DFT results

formula  space group  system  method  remark  CBM effective mass [m_0]  experimental value
Al7As6P  R3  -  r²SCAN+D3(BJ)  -  0.31  -
InGaSe2  -  sheet, -1.5% biaxial strain in its plane  rev-vdW-DF2  -  0.16  -
MgO2Zn  P3m1  +1.5% (0001) biaxial strain  DFT-PBE  -  0.26  -
Pb4S3Se  Imm2  -  DFT-PBE  doubtful  0.15  -
Cu2KNbSe4  Ama2  pressure: 2 GPa  DFT-PBE  doubtful  1.36  -
Cd4Mg3SeTe6  Cm  -  PBEsol+D3  -  0.12  -
BiNa2O6P  R-3  -  DFT-PBEsol  doubtful  1.32  -
O4SbSc  Cmmm  -  WC  -  0.33  -
AsB3P2  I-4m2  -0.5% axial strain in the [100] direction  GFN1-xTB (tight binding)  -  0.43  -
AgAuBi2K4  C2/m  +1% (100) biaxial strain  DFT-PBE  -  0.20  -
orthorhombic SiSe2  Ibam  +1% biaxial strain in the (100) plane, other dimensions held  r²SCAN+rVV10  -  0.70  -
orthorhombic N2SiZn  Pna21  +1.5% axial strain in the [010] direction  DFT-PBE  -  0.32  -
GeO8Si3  C2  +1% biaxial strain parallel to (001), zero out-of-plane strain  DFT-PBE  -  0.62  -
Al4AsGa4P7  P3m1  +0.5% axial strain in the [0001] direction  PBE+D3  -  0.32  -
wurtzite MgO  -  -  DFT-PBE  -  0.34  -
2H β-GaSe  -  -  PBEsol+D3(BJ)  -  0.10  electron mass = 0.5 m_e (hexagonal, in the basal plane)
HfO8Zr3  P-43m  -  PBEsol+U  -  1.22  -
Mg2O5Zn3  R3m  pressure: 1.5 GPa  DFT (LDA)  -  0.24  -
Ba3HfZr2O9  Cmmm  -  LAK  -  0.52  -
Sr2SnS4  Ama2  +2% uniaxial strain along [100], other dimensions held  DFT-r2SCAN  -  0.46  -
GeInSbTe4  -  sheet  DFT-PBEsol  -  0.24  -
HgTe  P3221  -  DFT-PBEsol  doubtful  0.56  HgTe (zincblende, F-43m): electron mass = 0.03 m_e (300 K, density-of-states)
O2Si  Ima2  +1% (001) biaxial strain  DFT-PBEsol  -  0.60  O2Si (amorphous): electron mass = 0.5 m_e (film, tunnelling effective mass, thermally grown thin oxide, Fowler-Nordheim tunnelling)
BaS3Ti  P3m1  -  optB88-vdW  -  0.96  -